Calculated properties

| Compound | System | Theory | Remark | Result |
|---|---|---|---|---|
| Al vacancy on Al-terminated L12 Al3Lu(110) | bulk-truncated surface, most stable termination | PBEsol + transition-state theory with r2SCAN vibrations | the same calculation in r2SCAN missed its lab check on pure metals' adatoms; this ideal face wouldn't be stable in equilibrium | log10 of the surface-defect hopping diffusivity in cm²/s at 300 °C, parallel to [001] -7.7; log10 [δ_sD_s (cm³/s)] along [001], 100 °C, stoichiometric compound -23.7; log10 [δ_sD_s (cm³/s)] along [001], 300 °C, stoichiometric compound -18.8; log10 [δ_sD_s (cm³/s)] along [001], 400 °C, stoichiometric compound -17.4 |
| pair of neutral Pt and Bi atoms in vacuum | lowest-energy state found, with respect to the isolated atoms | scalar-relativistic r2SCAN | not checked against measurements | interaction potential at an internuclear distance of 0.45 Å 8359.9 eV; interaction potential at an internuclear distance of 0.5 Å 5829.6 eV; interaction potential at an internuclear distance of 0.6 Å 3082.7 eV; interaction potential at an internuclear distance of 0.7 Å 1751.3 eV; interaction potential at an internuclear distance of 0.8 Å 1035.2 eV; interaction potential at an internuclear distance of 0.9 Å 633.1 eV |